According to ωB97X-D3(BJ), the transition state of the gas-phase protolysis Ir(MeCp)(chd) + HCl → Ir(chd)Cl + MeCpH (singlet path; MeCpH: 1-methylcyclopentadiene, chd: 1,3-cyclohexadiene) has an absolute frequency of the imaginary mode of 256 cm-1 and a Hirshfeld group charge Q of the atoms originating from the first reactant of 0.53 e. According to ωB97X-D3(BJ), the transition state of the gas-phase ligand exchange Pt(CH3)2(cod) + BH3 → PtH(CH3)(cod) + BH2CH3 (singlet path; cod: 1,5-cyclooctadiene) has an absolute frequency of the imaginary mode of 214 cm-1, a Pt–B distance for the extra bond between the two reactants of 2.52 Å, a MBO of the extra Pt–B bond between the two reactants of 0.21 and a Hirshfeld group charge Q of the atoms originating from the first reactant of 0.30 e. According to ωB97X-D3(BJ), the transition state of the gas-phase reaction Al(CH3CH(CH3)O)(CH3)2 + Si(OH)(NH2)3 → Al(CH3CH(CH3)O)(OSi(NH2)3)(CH3) + CH4 (singlet path; second reactant: a molecular model of a silanol on nitride; surface modeled: silicon nitride) has an absolute frequency of the imaginary mode of 1318 cm-1, an Al–H distance for the extra bond between the two reactants of 1.78 Å, a MBO of the extra Al–H bond between the two reactants of 0.17 and a Hirshfeld group charge Q of the atoms originating from the first reactant of 0.00 e. According to ωB97X-D3(BJ), the transition state of the gas-phase ligand metathesis of In(CH3)3 with SiH2Cl2 yielding InH(CH3)2 and SiHCl2CH3 (reaction path with 2S+1 = 1) has an absolute frequency of the imaginary mode of 48 cm-1, an In–Si distance for the extra bond between the two reactants of 2.88 Å, a MBO of the extra In–Si bond between the two reactants of 0.24 and a Hirshfeld group charge Q of the atoms originating from the first reactant of 0.30 e. According to ωB97X-D3(BJ), the transition state of the gas-phase ligand metathesis of Ni(CH2CHCH2)2 with AlCl3 yielding Ni(CH2CHCH2)Cl and Al(CH2CHCH2)Cl2 (singlet PES, step 1/2) has an absolute frequency of the imaginary mode of 82 cm-1, a Ni–Al distance for the extra bond between the two reactants of 2.49 Å, a MBO of the extra Ni–Al bond between the two reactants of 0.23 and a Hirshfeld group charge Q of the atoms originating from the first reactant of 0.23 e. According to ωB97X-D3(BJ), the transition state of the gas-phase ligand exchange Ir(acac)(cod) + Si2H6 → IrH(cod) + CH3C(O)CHC(CH3)OSiH2SiH3 (singlet path, step 1 of 2; acac: acetylacetonate, cod: 1,5-cyclooctadiene) has an absolute frequency of the imaginary mode of 44 cm-1, an Ir–Si distance for the extra bond between the two reactants of 3.07 Å, a MBO of the extra Ir–Si bond between the two reactants of 0.14 and a Hirshfeld group charge Q of the atoms originating from the first reactant of 0.04 e. At the ωB97X-V level, the transition state for gas-phase oxidative addition of SiH2Cl2 to W(CO)5 to give W(SiH2Cl)Cl(CO)5 (reaction path with 2S+1 = 1) shows an absolute frequency of the imaginary mode of 170 cm-1 and a Hirshfeld group charge Q of the atoms originating from the first reactant of 0.01 e. At the ωB97X-D3(BJ) level, the transition state of the gas-phase oxidative addition WCp2 + H2O → WHCp2(OH) (triplet path) shows an absolute frequency of the imaginary mode of 932 cm-1, a Hirshfeld group charge Q of the atoms originating from the first reactant of 0.32 e and a net spin population on the first reactant fragment of 1.60. According to ωB97X-D3(BJ), the transition state of the gas-phase abstraction HfI4 + CH3 → HfI3 + CH3I (doublet path) has an absolute frequency of the imaginary mode of 227 cm-1, a Hirshfeld group charge Q of the atoms originating from the first reactant of -0.02 e and a net spin population on the first reactant fragment of 0.64. According to ωB97X-D3(BJ), the transition state for the gas-phase abstraction reaction RhCl3 + H → RhCl2 + HCl (quartet path) has an absolute frequency of the imaginary mode of 627 cm-1, a Rh–H distance for the extra bond between the two reactants of 1.54 Å, a MBO of the extra Rh–H bond between the two reactants of 0.76, a Hirshfeld group charge Q of the atoms originating from the first reactant of -0.07 e and a net spin population on the first reactant fragment of 3.04. At the ωB97X-D3(BJ) level, the transition state for gas-phase oxidative addition of CH4 to RhCl(PF3) to give RhH(CH3)Cl(PF3) (reaction path with 2S+1 = 1) shows an absolute frequency of the imaginary mode of 852 cm-1 and a Hirshfeld group charge Q of the atoms originating from the first reactant of -0.07 e. According to ωB97X-D3(BJ), the transition state of the gas-phase protolysis Mo(CH2CHCH2)Cp(CO)2 + HCl → MoCpCl(CO)2 + CH3CHCH2 (singlet PES, step 1/2) has an absolute frequency of the imaginary mode of 466 cm-1, a Mo–H distance for the extra bond between the two reactants of 2.14 Å, a MBO of the extra Mo–H bond between the two reactants of 0.19 and a Hirshfeld group charge Q of the atoms originating from the first reactant of 0.47 e.